Computed values

Fe8Co (I4/mmm) was studied in DFT-r2SCAN, where its atomic volume equals 11.7 Å3/atom.